Formula; Symmetry; Theory; Calculated minimum direct band gap [eV]
Co2PdRhO6; R3; DFT-HSE06; 1.92